Simulation summary

SrAu₂C₄N₄ (space group P4/mmm) by PET-MAD, harmonic (on a structure that the potential relaxed and DFT didn't) -> frequency of the softest zone-centre optic mode with a machine-learning interatomic potential (negative when imaginary) 48 1/cm, highest Γ-point phonon frequency without LO-TO splitting (machine-learning potential) 2153 1/cm, phonon ω_min over cell-doubling q (ML potential, < 0 if imaginary) -49 1/cm, largest imaginary phonon frequency from a machine-learning potential (given as negative, 0 if none) -49 1/cm, highest phonon frequency from a machine-learned interatomic potential 2153 1/cm
Na₂CuTaSe₄ (space group P4̄2m) by PET-MAD, harmonic, on a structure that the potential relaxed and DFT didn't -> frequency of the softest zone-centre optic mode with a machine-learning interatomic potential (negative when imaginary) 10 1/cm, highest Γ-point phonon frequency without LO-TO splitting (machine-learning potential) 280 1/cm, phonon ω_min over cell-doubling q (ML potential, < 0 if imaginary) -3 1/cm, highest phonon frequency from a machine-learned interatomic potential 286 1/cm
KOH·2H₂O (space group P4mm) by PET-MAD, harmonic (on a structure that the potential relaxed and DFT didn't) -> frequency of the softest zone-centre optic mode with a machine-learning interatomic potential (negative when imaginary) 80 1/cm, highest Γ-point phonon frequency without LO-TO splitting (machine-learning potential) 3846 1/cm, phonon ω_min over cell-doubling q (ML potential, < 0 if imaginary) 39 1/cm, largest imaginary phonon frequency from a machine-learning potential (given as negative, 0 if none) 0 1/cm, highest phonon frequency from a machine-learned interatomic potential 3856 1/cm, ⟨ω_ph⟩ (ML potential) 1046 1/cm
MnCo₂B (space group Pnma) by PET-OMat, harmonic, on a structure that the potential relaxed and DFT didn't -> frequency of the softest zone-centre optic mode with a machine-learning interatomic potential (negative when imaginary) 115 1/cm, highest Γ-point phonon frequency without LO-TO splitting (machine-learning potential) 614 1/cm, phonon ω_min over cell-doubling q (ML potential, < 0 if imaginary) 88 1/cm, largest imaginary phonon frequency from a machine-learning potential (given as negative, 0 if none) 0 1/cm, highest phonon frequency from a machine-learned interatomic potential 614 1/cm, ⟨ω_ph⟩ (ML potential) 287 1/cm
Cs₂AgTaS₄ (space group Fddd) by PET-MAD, harmonic, on a structure that the potential relaxed and DFT didn't -> frequency of the softest zone-centre optic mode with a machine-learning interatomic potential (negative when imaginary) -4 1/cm, highest Γ-point phonon frequency without LO-TO splitting (machine-learning potential) 421 1/cm, phonon ω_min over cell-doubling q (ML potential, < 0 if imaginary) 8 1/cm, highest phonon frequency from a machine-learned interatomic potential 421 1/cm
Na3GaGeO5 (space group Pna21) by a learned potential, harmonic, on a structure that the potential relaxed and DFT didn't -> frequency of the softest zone-centre optic mode with a machine-learning interatomic potential (negative when imaginary) 50 1/cm, highest Γ-point phonon frequency without LO-TO splitting (machine-learning potential) 849 1/cm, phonon ω_min over cell-doubling q (ML potential, < 0 if imaginary) 29 1/cm, largest imaginary phonon frequency from a machine-learning potential (given as negative, 0 if none) 0 1/cm, highest phonon frequency from a machine-learned interatomic potential 875 1/cm, ⟨ω_ph⟩ (ML potential) 348 1/cm
ReO₂Cl₂ (space group C2/m) by a learned potential, harmonic, on a structure that the potential relaxed and DFT didn't -> frequency of the softest zone-centre optic mode with a machine-learning interatomic potential (negative when imaginary) 49 1/cm, highest Γ-point phonon frequency without LO-TO splitting (machine-learning potential) 1027 1/cm, phonon ω_min over cell-doubling q (ML potential, < 0 if imaginary) 24 1/cm, largest imaginary phonon frequency from a machine-learning potential (given as negative, 0 if none) 0 1/cm, highest phonon frequency from a machine-learned interatomic potential 1034 1/cm, ⟨ω_ph⟩ (ML potential) 305 1/cm
Ba₂CuReO₆ (space group Fm3̄m) by PET-OMat, harmonic (on a structure that the potential relaxed and DFT didn't) -> frequency of the softest zone-centre optic mode with a machine-learning interatomic potential (negative when imaginary) -44 1/cm, highest Γ-point phonon frequency without LO-TO splitting (machine-learning potential) 731 1/cm, phonon ω_min over cell-doubling q (ML potential, < 0 if imaginary) -32 1/cm, largest imaginary phonon frequency from a machine-learning potential (given as negative, 0 if none) -44 1/cm, highest phonon frequency from a machine-learned interatomic potential 731 1/cm